Calculated properties

With HSE06 on r2SCAN geometries, we obtain for an In atom (bonded to 5 O at 2.02 to 2.29 Å) in In2O3 in the amorphous phase (defect-free, melt-quenched sample 3) (remark: such values missed their lab check, which had only other elements; a learned potential made the glass) a quadrupole coupling C_Q of ¹¹⁵In of 323 MHz.
Calculations on Al in place of Hf paired with a vacancy of O at the 180° domain wall on (010) in polar orthorhombic (Pca21) HfO2 (with the tetragonal pattern reversed and the polar layers in register, which is locally Pbca, charge +1, defect at (0, 0, 0) and (-0.25, -0.25, 0.25) of the non-polar parent's cell, 3-fold O site, one defect per 53 Å² of wall) with r2SCAN on r2SCAN+rVV10 geometries (remark: not checked against measurements; uncorrected for its images' field, which can attract the wall) yield a size of its energy difference between the two domains of 0.000 eV.
With ωB97X-D3(BJ), we obtain for the transition state of the gas-phase ligand exchange TaCl5 + SiH2Cl2 → TaHCl4 + SiHCl3 (singlet path) a magnitude of the imaginary frequency of 71 cm-1, a Ta-Si distance (additional bond between the two reactants) of 3.20 Å, a Ta-Si Mayer bond order (additional bond between the two reactants) of 0.16 and a total Hirshfeld charge on the first reactant's atoms of 0.09 e.
Calculations on the gas-phase dissociation BCl(OEt)⁺ → BCl + OEt⁺ (rearranged) with ωB97M-V//ωB97X-D3(BJ) (remark: not checked against measurements) yield a dissociation energy at 0 K of 4.00 eV.